Calculated properties

Q: What does r2SCAN meta-GGA give for WMn2Ni9 (P4/mmm)?
A: The DOS at the Fermi level (SOC included) is 0.55 per eV per atom and the cohesive energy including spin-orbit coupling is 4.73 eV per atom.

Q: What does r2SCAN meta-GGA give for tetragonal Ir$_4$Ga$_3$Al intermetallic (#123)?
A: The DOS at the Fermi level (SOC included) is 0.24 per eV per atom.

Task: estimate the r2SCAN meta-GGA result for tetragonal thorium ruthenium silicide ThRuSi$_3$ (#107).
Answer: DOS at the Fermi level (SOC included) 0.32 per eV per atom

Q: What does r2SCAN meta-GGA give for hexagonal AuZr$_4$C$_2$As (#187)?
A: The DOS at the Fermi level (SOC included) is 0.45 per eV per atom.